[HSE06] ordered Si0.5Ge0.5 (R3m, rhombohedral), Si(Ge)^{0} (site 4 of 8), supercell size: 48 atoms: computed maximum gap around the Fermi energy = 0.993 eV, computed gap between the highest occupied and lowest unoccupied levels = 0.993 eV; vs expt.: Si0.5Ge0.5 (alloy, amorphous): optical gap = 1.45 eV (film, hydrogenated a-Si,Ge:H, about 50 at.% Ge, glow discharge, Tauc plot)